Q: What does r²SCAN ΔSCF on r²SCAN+rVV10 geometries give for a Cl atom (bonded to 2 Al; accepting an H bond from O) of intact adsorbed Al2Cl6 on hydroxyl-covered (0001) face of alpha-Al2O3 bearing 15.3 bridged OH groups per square nanometre (adsorbate coverage of 0.73 per nm²) (remark: its lab check passed, but had no case like this; partly dissociated, with a bond stretched by over 18%)?
A: The Cl 2p3/2 core-level binding energy (CLBE, from the surface's pre-adsorption vacuum level, aligned to one measured peak) is 203.19 eV.

Q: What does r²SCAN ΔSCF on r²SCAN+rVV10 geometries give for a Cl atom (bonded to Si; one of 3 alike) of intact adsorbed Si2Cl6 on a-HfO2 with OH coverage of 6.7 nm⁻² (adsorbate coverage of 0.84 per nm²) (remark: its lab check passed, but had no case like this; one small patch, and a learned potential made the glass; at best metastable, as a reacted form is lower)?
A: The Cl 2p3/2 core-level binding energy (CLBE, from the surface's pre-adsorption vacuum level, aligned to one measured peak) is 203.87 eV.

Task: estimate the RPBE ΔSCF on r²SCAN+rVV10 geometries result for a Cl atom (in Cl4Mo; bonded to Mo, and to Ir of the surface; one of 3 alike) of the adsorbed product of the step MoCl5 → MoCl4* + Cl* on Ir(111) (clean surface) (adsorbate coverage of 0.98 per nm²) (remark: its lab check passed, but had no case like this; the product may have lower forms).
Answer: Cl 2p3/2 core-level binding energy relative to EF (calibrated against one experimental peak) 198.42 eV

Task: estimate the HSE06 ΔSCF on r²SCAN+rVV10 geometries result for a Cl atom (in Cl2P; bonded to P, and to Zr of the surface; one of 2 alike) of reacted PCl3 (split into Cl2P (on O and Zr) and Cl (on Zr)) on pristine (-111) facet of m-ZrO2 (adsorbate coverage of 0.75 per nm²) (remark: its lab check passed, but had no case like this; other products may be lower).
Answer: Cl 2p3/2 core-level binding energy (CLBE, from the surface's pre-adsorption vacuum level, aligned to one measured peak) 204.73 eV

Task: estimate the r²SCAN ΔSCF on r²SCAN+rVV10 geometries result for a Cl atom (in Cl3H2NTa; bonded to Ta; accepting an H bond from O; one of 3 alike) of the adsorbed product of the step O-TaCl4* + NH3 → O-TaCl3(NH2)* + HCl (earlier: TaCl5 binds at O-H and loses Cl as HCl) on α-cristobalite SiO2(101) with 4.9 single silanols per nm² (coverage 0.61 per nm²) (remark: its lab check passed, but had no case like this; the product may have lower forms).
Answer: Cl 2p3/2 core-level binding energy (CLBE, from the surface's pre-adsorption vacuum level, aligned to one measured peak) 204.61 eV

Q: What does r²SCAN ΔSCF on r²SCAN+rVV10 geometries give for a Cl atom (bonded to Hf; one of 4 alike) of intact adsorbed HfCl4 on β-Si3N4(0001) with 6.0 Si-H and 6.0 NH per nm² (adsorbate coverage of 0.67 per nm²) (remark: its lab check passed, but had no case like this)?
A: The Cl 2p3/2 core-level binding energy (CLBE, from the surface's pre-adsorption vacuum level, aligned to one measured peak) is 204.38 eV.

Q: What does r²SCAN ΔSCF on r²SCAN+rVV10 geometries give for a Cl atom (bonded to O and Zn of the surface; accepting an H bond from O) of reacted Cl2 (split into Cl (on Zn) and Cl (on O and Zn)) on (0001)-oriented wurtzite-phase ZnO, surface-hydroxylated to 5.6 bridging OH groups/nm² (adsorbate coverage of 0.92 per nm²) (remark: its lab check passed, but had no case like this; the slab has an unscreened polarization field; the slab's own field lowers the top's lines by roughly 0.2 eV against the substrate's; other products may be lower; less sure, as electrons probably drifted into a level that the hole pulls down)?
A: The Cl 2p3/2 core-level binding energy (CLBE, from the surface's pre-adsorption vacuum level, aligned to one measured peak) is 203.93 eV.